First-principles data

| Formula | Case | Method | Remark | Thermodynamic charge transition level ε(+2/+1) relative to the valence band maximum of monolayer WSe2 [eV] | Thermodynamic charge transition level ε(+2/0) relative to the valence band maximum of monolayer WSe2 [eV] |
|---|---|---|---|---|---|
| an O vacancy near the interface of amorphous HfO2 on monolayer WSe2 | 2.5 Å into the amorphous HfO2 from interface 1, at a site bonded to 3 Hf | TASK | one site in one model; one charge is only metastable; the defect moves or rebonds away from this site; a lower structure may be missing; the same calculation in HSE06 missed its lab check | 2.21 | 1.96 |